Simulation summary

Formula & Symmetry & System & Theory & Result \\
\hline
tetragonal VNi & P4/nmm, No. 129 & - & DFT-LDA & density of states within about 0.2 eV of the Fermi level 0.858 states/eV per atom; mean Fermi velocity 2.716 10⁵ m/s \\
V2CoNiSi2 & P-4m2 & -1% biaxial strain in the (001) plane & optB88-vdW & density of states within about 0.2 eV of the Fermi level 1.068 states/eV per atom; largest spin moment on one atom 0.268 μB \\
cubic Rh$_7$Tl & Fm-3m, No. 225 & - & r²SCAN & density of states within about 0.2 eV of the Fermi level 1.080 states/eV per atom \\
hexagonal Sc$_3$CoGa$_3$Ge$_2$ & P-62m, No. 189 & - & WC & density of states within about 0.2 eV of the Fermi level 0.317 states/eV per atom \\